Crystal & Symmetry & System & Theory & Remark & Result \\
\hline
AgCa₂In & Pmma, No. 51 & (100) slab, 10.5 Å film & PBEsol & - & surface energy σ 0.67 J m⁻² \\
CsTl2NbTe4 & I-42m & (001) surface, 4.5 Å film & PBEsol & - & ionization potential (IP) 5.33 eV \\
Ga4Al3As6Sb & Cm & neutral As-on-Al antisite (site 1 of 3), 56-atom cell & LDA & - & calculated HOMO-LUMO gap 0.000 eV \\
Cl₆Mn₂Pb & P3̄1m, No. 162 & - & PET-OMat-S (machine-learned potential) & - & lowest zone-centre optic mode frequency (negative when imaginary) 45.86 cm-1 \\
Ca₂Ni₃P₄ & P4̄m2, No. 115 & Pt_Ni center (site 1 of 3), 1 in 12 & PET-OMat-S (machine-learned potential) & - & ΔE_sub 0.22 eV \\
CoFe₃Nb₂ & R3̄m, No. 166 & Pd_Co center, 1 in 4 & HSE06 & doubtful: it includes the strain energy of another functional's geometry & ΔE_sub 0.06 eV \\
ordered GaSe₀.₇₅S₀.₂₅ & Pmn2₁, No. 31 & neutral Va_Ga center (site 4 of 4), 32-atom cell & LDA & doubtful & net spin magnetisation per cell 0.000 μ_B; maximum local spin moment 0.000 μ_B \\
P₂SbSr₄ & I4̄2d, No. 122 & neutral P_Sb center, 28-atom cell & HSE06 & - & electronic density of states near the Fermi level (within about 0.4 eV) 0.642 states/eV per atom \\
RuTa₄ & I4/m, No. 87 & (100) slab, 10.8 Å film & HSE12s & - & calculated band gap 0.00 eV \\
La₃Y₂ & - & film, in (101̄1) orientation,, about 9 Å thick ({733} on the underlying cubic axes), with Lu for the outermost Y & HISS & - & electronic density of states near the Fermi level (within about 0.2 eV) 1.170 states/eV per atom \\
As₂EuRu₂ & - & film, in (101) orientation,, about 8 Å thick, with Sb for the outermost As & PBEsol+U & - & E_vac − EF 4.57 eV \\
ScGaAl2N4 & Pm & - & evGW@r²SCAN & - & calculated band gap 5.01 eV \\
Cl₆CsI & R3̄m, No. 166 & (112̄0) slab, 20.0 Å film & HSEsol & - & calculated band gap 3.06 eV \\
Ti2CoNiSi2 & Pmc21 & (010) surface, 20.7 Å film & HSE06 & - & calculated band gap 0.00 eV \\
MgScPtAu & F-43m & Cd substituting for Au, 1 in 16 & LDA & doubtful: it includes the strain energy of another functional's geometry & ΔE_sub 0.88 eV \\
Mg₅O₆Zn & P4/mmm, No. 123 & Au_Zn center, 1 in 4 & r2SCAN & - & average nearest-neighbor distance at the 6-coordinate dopant site 2.277 Å; change in cell volume per atom 2.113 % \\
BaCoSi₂ & Pmmn, No. 59 & Sr_Ba center, 1 in 8 & optB88-vdW & - & electronic density of states near the Fermi level (within about 0.4 eV) 0.541 states/eV per atom \\
Cs₂HfLi₂Se₄ & C222, No. 21 & Sr_Cs center, 1 in 8 & N12 & doubtful: it includes the strain energy of another functional's geometry & ΔE_sub 1.27 eV \\
Au₆In₂Sn & C2/m, No. 12 & neutral Va_Au center (next to 5 Au, 4 In and 1 Sn), 27-atom cell & r2SCAN & - & electronic density of states near the Fermi level (within about 0.4 eV) 0.312 states/eV per atom \\
CuK₂S₄V & Fddd, No. 70 & P_S center, 1 in 16 & r2SCAN & - & ΔE_sub 2.31 eV \\
lacunar spinel GaS₈V₄ & F4̄3m, No. 216 & (001) slab, 9.5 Å film & PBEsol & - & electronic density of states near the Fermi level (within about 0.2 eV) 0.618 states/eV per atom \\
ordered Hf₀.₅Ti₂.₅Si₂ & P4/m, No. 83 & - & PET-MAD-S 1.6 (machine-learned potential) & - & K0 126 GPa \\
ZrRh8Sb2 & Immm & (001) surface, 18.2 Å film & HSE06 & - & E_vac − EF 4.89 eV \\
Cd₂Mg₃O₇Zn₂ & Cm, No. 8 & neutral Va_Mg center (site 1 of 3), 42-atom cell & PBEsol & doubtful: the moment doesn't fit the electron count, so bands are partly filled on this k-mesh & net spin magnetisation per cell 1.81 μ_B; maximum local spin moment 0.277 μ_B \\